First-principles data

Crystal & Symmetry & Case & Functional & Remark & Result \\
\hline
monoclinic ZrO2 & P21/c & Os on Zr's site, net spin 2 μB at charge +2 and 3 μB at charge +1 & hybrid DFT (HSE06) & a lower electronic state was found; the carrier changes its orbital on the way; the host also self-traps holes; such barriers missed their lab check, and real ones can be far lower & Marcus activation energy for hole capture by the defect in charge state +1 0.00 eV \\
CHCHO on Cu(111) & - & - & optB88-vdW//rev-vdW-DF2 & the same calculation in rev-vdW-DF2 missed its lab check & formation energy (gas-phase references: CH4, H2O, H2) 3.08 eV \\
adsorbed cyclo[C(CH(CH2)(CH3))CHCC(CH3)(O)CHCH] on the Ru(10-15) surface & - & - & rev-vdW-DF2 & - & shortest adsorbate-to-substrate C–Ru bond distance 2.06 Å; shortest adsorbate-to-substrate O–Ru bond distance 2.04 Å; r_max(C–C), adsorbate-internal bonds 1.54 Å; C–O bond length in the adsorbate 1.45 Å \\
monolayer GaSe-type AlS on a polar monolayer of CuInP2S6 & - & √3×√3 on 1×1 cells, rotated by 30°, the polar layer strained to fit, the polar layer's dipole away from GaSe-type AlS, which lies on its side without the Cu & rev-vdW-DF2 with spin-orbit coupling & not checked against measurements & valence band maximum relative to the vacuum above (at 0.73 of the way from Γ to M in the supercell's folded zone) -6.344 eV; layer 1 character of the valence-band maximum (bottom layer = 1) 12 %; layer 2 character of the valence-band maximum (bottom layer = 1) 88 %; CBM at Γ of the folded supercell Brillouin zone, referenced to the top vacuum level -4.967 eV; CBM weight on layer 1 from the bottom 98 %; CBM weight on layer 2 from the bottom 2 % \\
alpha-aluminum(III) oxide & R-3c & N-Cu pair (N_O–Cu_i), global-minimum configuration found for each charge state & DD-r²SCAN & the supercell may bias an open shell's anisotropy; not checked against measurements & formation energy shift per percent of tensile biaxial (001) strain, q = +1, at EF = EV -74 meV/%; rate of change of the formation energy with uniaxial-stress tensile strain along [100], q = +1, Fermi energy at the valence band edge, lowest value over orientations -47 meV/%; max. dE_f/dε over orientations (uniaxial stress ∥ [100], tensile ε > 0, q = +1, EF = E_VBM) -1 meV/% \\
heavily Ga-doped Si3Ge (P-4m2) with 2.08% substitution on the Si sublattice (7.5×10²⁰ cm⁻³) & - & ordered alloy, periodic array of neutral dopants, site beside 2 Si and 2 Ge, at the undoped r2SCAN lattice, site symmetry mm2, no spin-orbit coupling & HSE06 on r²SCAN geometries & not checked against measurements; another form is close in energy, and other methods may prefer it & Fermi level depth below the valence band maximum (undoped host, rigid-band approximation, same hole concentration) 0.277 eV; DOS at the Fermi level in the rigid-band approximation (undoped host, same hole density) 4.4e+21 per eV per cm³ \\
β-Si3N4(0001) with 6.0 OH and 6.0 NH per nm² & - & reaction N-H* + MoOF4 → N-MoOF3* + HF, 1.50 nm² cell & rev-vdW-DF2//r²SCAN+rVV10 & not checked against measurements; other bonds change too; the slab has a lower form & ΔE_rxn (separated reactants → separated products) 0.22 eV \\
clean TiN(100) with adsorbed HfCl4 & - & molecular adsorption, coverage 0.86 nm⁻² & r²SCAN+rVV10 & this method missed its lab check & energy of adsorption, negative when adsorption is favorable -3.67 eV \\
amorphous phase of In-Ga-Zn-O with 5:1:6 cation stoichiometry & - & O atom (bonded to 1 In and 3 Zn; 3.11 Å from the defect) at an O vacancy (charge 0; the missing O was bonded to 2 In and 2 Zn; nearest metals Zn at 2.1 Å, In at 2.3 Å, Zn at 2.3 Å, In at 2.5 Å and Zn at 2.9 Å) & DFT (r2SCAN) & not checked against measurements; a learned potential made the glass; it may ionize in a larger cell; with the core hole its sign may differ & initial-state ΔBE(O 1s) vs. the O mean in the defect-free film 0.40 eV; initial-state O 1s core-level shift (CLS) from the same atom's binding energy in the pristine structure 0.08 eV \\
amorphous SiO2 with 4.1 OH per nm², carrying the product of O-H* + Mo(NtBu)2(NMe2)2 → O-Mo(NtBu)2(NMe2)* + HNMe2 & - & reaction Mo(NtBu)2(NMe2)* + H2 → MoH(NtBu)(NHtBu)(NMe2)*, 1.45 nm² cell, gas at 10 Pa & transition-state theory on ωB97M-V//r²SCAN+rVV10 & not checked against measurements; one patch of a glass that a learned potential made; the slab has a lower form; with estimated vibrations & log10 of the rate constant from the adsorbed state in s⁻¹ at 250 °C -5.8 \\
am-InGaZnO4 & - & In atom (with a share of the trapped electrons; neighbours O at 2.06, 2.20 and 2.25 Å; nearest metal Zn at 2.48 Å; 4.01 Å from the defect) at interstitial H (charge -1; as a hydroxyl; nearest metals Zn at 2.2 Å, Zn at 2.4 Å, In at 2.8 Å, Ga at 2.9 Å and Zn at 3.1 Å) & LAK ΔSCF on r²SCAN geometries & not checked against measurements; a learned potential made the glass; metals trap two of the electrons, and in HSE06 such forms are almost never as stable as charge +1; includes a lasting rearrangement of the glass; without the cell's charged background, about 0.2 eV higher per unit of positive charge & In 3d core-level shift (CLS) from the mean In binding energy in the pristine film -0.51 eV \\
amorphous In-Ga oxide (In:Ga = 1:5) & - & O atom (neighbours Ga at 1.84 Å (which has 4 O), Ga at 1.86 Å (4 O), In at 2.39 Å (4 O); 4.26 Å from the defect) at an O vacancy holding one H (charge 0; as H on metal; the missing O was bonded to 3 Ga; nearest metals Ga at 1.8 Å, Ga at 1.8 Å, Ga at 2.4 Å, Ga at 3.4 Å and Ga at 3.5 Å) & HSE06 on r²SCAN geometries & a learned potential made the glass; this form is never the stable one in HSE06 & l = 0 component of the spin population in the atom's PAW augmentation sphere 0.011 electrons; p-projected spin density integrated over the atomic PAW sphere 0.049 electrons \\
hafnium(IV) carbide (HfC) & Fm-3m & H at a vacancy trap on the Hf sublattice, H coordinated to 5 Hf, host C in off-lattice positions & RPBE on rescaled r²SCAN geometries & not checked against measurements; the lone vacancy reconstructs, with host C displaced off the lattice sites & ZPE-uncorrected E_bind(H_i–vacancy) with attraction taken as positive 1.90 eV; trapping energy of interstitial hydrogen at the vacancy (positive if trapping is favourable, including r2SCAN zero-point energy) 2.05 eV \\
F on O's site in amorphous In-Ga-Zn oxide (In:Ga:Zn = 10:1:1) & - & mean over sites & HISS & a learned potential made the glass; not checked against measurements; some sites trap no further electrons; some of its traps are shallow in r2SCAN, and may ionise in a larger cell & (+1/-1) transition level below the conduction band -0.87 eV \\
gaseous SbH2Et & - & - & PBE0-D3(BJ) & - & permanent dipole moment 0.93 D; E_HOMO -6.90 eV; calculated frontier orbital energy gap 6.40 eV; zero-point vibrational energy 206.3 kJ/mol; entropy at 298 K and standard pressure 315 J/(mol K); strongest infrared absorption peak, harmonic wavenumber 1946 cm⁻¹ \\
amorphous phase of In-Ga-Zn-O with 4:2:3 cation stoichiometry & - & Zn atom (bonded to 4 O at 1.89 to 2.04 Å), quenched sample no. 1, free of defects & LAK on r²SCAN geometries & such values missed their lab check; a learned potential made the glass & electric quadrupole interaction constant C_Q(⁶⁷Zn) 19.6 MHz \\